DFT results

Pr3Al4Si6 (P-3m1) / r2SCAN / mean atomic volume 21.2 Å³ per atom